{"formula": "α-cristobalite SiO2(101) with 4.9 single Si-OH groups per nm²", "case": "reaction O-La(iPrCp)2* + O3 → O-La(iPrCp)(iPrCpO3)* (oxidant's insertion; following O-H* + La(iPrCp)3 → O-La(iPrCp)2* + iPrCpH; the grafted La is bonded to two O and two OH of the surface), 1.63 nm² simulation cell", "xc": "transition-state theory on r2SCAN+rVV10", "remark": "not checked against measurements; a barrierless path may exist; a higher saddle may lie on the way; one determinant describes ozone poorly; the reference surface relaxed to a lower form", "log10 of the rate of crossing the barrier in s⁻¹ (from the gas at 1 Torr, per free site, 200 °C)": 0.8, "log10 of the rate of crossing the barrier in s⁻¹ (from the gas at 1 Torr, per free site, 300 °C)": 0.9, "log10 of the rate of crossing the barrier in s⁻¹ (from the gas at 1 Torr, per free site, 400 °C)": 1.0}
{"formula": "Ge(111), with one H on each top Ge atom", "case": "reaction Ge-H* + AlMe3 → Ge-AlMe2* + CH4 (ligand exchange on a hydrogen-ended surface), 1.25 nm² cell", "xc": "transition-state theory on r2SCAN+rVV10", "remark": "not checked against measurements", "log10 of the rate of crossing the barrier in s⁻¹ (from the gas at 1 Torr, per free site, 100 °C)": -5.7, "log10 of the rate of crossing the barrier in s⁻¹ (from the gas at 1 Torr, per free site, 200 °C)": -4.5, "log10 of the rate of crossing the barrier in s⁻¹ (from the gas at 1 Torr, per free site, 300 °C)": -3.7, "log10 of the rate of crossing the barrier in s⁻¹ (from the gas at 1 Torr, per free site, 400 °C)": -3.1, "log10 of the rate constant of crossing the barrier in s⁻¹ (from the adsorbed state, 100 °C)": 0.8, "log10 of the rate constant of crossing the barrier in s⁻¹ (from the adsorbed state, 200 °C)": 3.1}